DFT results

Crystal & System & Method & Remark & P$_{min}$ (q = 0), lowest principal value of the elastic dipole tensor P$_{ij}$ (P > 0 for expansion) [eV] & Intermediate principal elastic dipole component, charge 0 (sign convention: positive = expansive) [eV] & Largest eigenvalue of the defect force-dipole tensor at charge 0 (positive when the defect expands the lattice) [eV] \\
\hline
β-Si$_{3}$N$_{4}$ & Si–Mg complex ($\mathrm{Si_{N}}$–$\mathrm{Mg_{Si}}$), ground-state structure at each charge state q & DD-r²SCAN & the supercell may bias an open shell's anisotropy; not checked against measurements & -2.3 & 12.6 & 22.9 \\